Task: estimate the PBEsol result for Sc2AlN3 (Pmmm) (remark: doubtful).
Answer: lowest ω_opt(Γ) (< 0 if imaginary) 112.3 cm-1